PBE predicts that a N dopant on an O site (site 5 of 7) in Cd2Zn5O7 (cadmium zinc oxide) [R3m] (4.76% N doping) (remark: doubtful: the moment doesn't fit the electron count, so bands are partly filled on this k-mesh) has a net spin moment of the cell of 0.750 μB and a largest spin moment on one atom of 0.225 μB.

PBEsol+U gives a Cu dopant on a Ni site in NiO (nickel(II) oxide) [R-3m] (1/14 substitution) a net spin moment of the cell of 1 μB and a largest spin moment on one atom of 1.630 μB.

LDA gives an In dopant on a Pb site in ScPb2TaO6 (scandium lead tantalum oxide) [Amm2] (1/6 substitution) (remark: doubtful: the moment doesn't fit the electron count, so bands are partly filled on this k-mesh) a net spin moment of the cell of 0.666 μB and a largest spin moment on one atom of 0.336 μB.

PBEsol predicts that a Te dopant on a Sb site in TiCoSb (titanium cobalt antimonide) [R3m] (1 in every 8, with -2% equibiaxial strain parallel to (111) in the ordered crystal's frame) (remark: doubtful) has a net spin moment of the cell of 0.441 μB and a largest spin moment on one atom of 0.047 μB.

WC gives a neutral Zn vacancy defect in MgZnO2 (magnesium zinc oxide) [P4/mmm] (32-atom supercell) (remark: doubtful) a net spin moment of the cell of 0.492 μB and a largest spin moment on one atom of 0.052 μB.

PBEsol gives a neutral Cd vacancy defect in defect chalcopyrite cadmium gallium selenide [I-4] (35-atom supercell) (remark: doubtful: the moment doesn't fit the electron count, so bands are partly filled on this k-mesh) a net spin moment of the cell of 1.188 μB and a largest spin moment on one atom of 0.100 μB.

LDA gives an As dopant on a S site in wurtzite cadmium sulphide (biaxial ε∥ = -0.8% on (0001), 25% As) (remark: doubtful) a net spin moment of the cell of 0.008 μB and a largest spin moment on one atom of 0.002 μB.

PBEsol0 gives a neutral Pa vacancy defect in PaBr4 (protactinium tetrabromide) [I41/amd] (30-atom supercell) a net spin moment of the cell of 1 μB and a largest spin moment on one atom of 0.903 μB.

rev-vdW-DF2 gives a Bi dopant on a Zr site in HfZrO4 (HZO) [P-4m2] (1/4 substitution) a net spin moment of the cell of 1 μB and a largest spin moment on one atom of 0.145 μB.

PBE gives an As dopant on a S site in corderoite (Hg3S2Cl2) (1/8 substitution) a net spin moment of the cell of 1 μB and a largest spin moment on one atom of 0.216 μB.

revPBE+D3(BJ) gives C substituting for N in willemite-II Si3N4 [I-43d] (6.25% C) a net spin moment of the cell of 1 μB and a largest spin moment on one atom of 0.709 μB.

TASK gives a Sb dopant on a Si site (site 2 of 3) in 6H-silicon carbide [P63mc] (1/24 substitution) (remark: doubtful) a net spin moment of the cell of 0.435 μB and a largest spin moment on one atom of 0.021 μB.

r²SCAN gives a S dopant on a Br site (1-fold site) in TiBr4 (titanium tetrabromide) [C2/c] (12.5% S doping) a net spin moment of the cell of 1 μB and a largest spin moment on one atom of 0.305 μB.

LDA predicts that a Bi dopant on a Se site (site 1 of 2) in Mo2S2SeTe [P3m1] (1/6 substitution) (remark: doubtful) has a net spin moment of the cell of 0.009 μB and a largest spin moment on one atom of 0.002 μB.

r²SCAN gives S substituting for Cl (next to 2 Li and 4 Na) in Na4Li2MnCl8 [I4/mmm] (1 in 16) (remark: doubtful: the moment doesn't fit the electron count, so bands are partly filled on this k-mesh) a net spin moment of the cell of 10.33 μB and a largest spin moment on one atom of 4.335 μB.

r²SCAN+rVV10 predicts that a neutral Zn vacancy in Zn2GaAl3O8 [R-3m] (28-atom cell) has a net spin moment of the cell of 2 μB and a largest spin moment on one atom of 0.426 μB.

PBE gives a Co dopant on an Al site in Ag2AlGaTe4 (silver aluminum gallium telluride) [I-4] (1/4 substitution) a net spin moment of the cell of 2.002 μB and a largest spin moment on one atom of 1.686 μB.

r²SCAN+rVV10 gives N substituting for O in wurtzite MgO [P63mc] (4.17% N) a net spin moment of the cell of 1 μB and a largest spin moment on one atom of 0.617 μB.

PBE gives Ga substituting for Si in GeSiO4 [P21] (1 in 4) a net spin moment of the cell of 1 μB and a largest spin moment on one atom of 0.176 μB.

PBE gives N substituting for O (site 1 of 3) in Si2GeO6 [C2] (16.7% N) a net spin moment of the cell of 1 μB and a largest spin moment on one atom of 0.546 μB.

PBEsol gives In substituting for Cd (site 2 of 3) in CdZnTe2 [P3m1] (16.7% In) (remark: doubtful) a net spin moment of the cell of 0.117 μB and a largest spin moment on one atom of 0.023 μB.

revPBE+D3(BJ) gives O substituting for F (2-fold site) in KNaMg2F6 [P4/mmm] (16.7% O) a net spin moment of the cell of 1 μB and a largest spin moment on one atom of 0.976 μB.

revPBE predicts that a neutral Si vacancy defect (site 3 of 3) in ZrSi5C6 [R3] (24-atom supercell) (remark: doubtful) has a net spin moment of the cell of 1.907 μB.

PBE gives a neutral Al-on-As antisite (site 3 of 4) in In2Al3As4Sb [Cm] (30-atom supercell) (remark: doubtful) a net spin moment of the cell of 0.219 μB and a largest spin moment on one atom of 0.019 μB.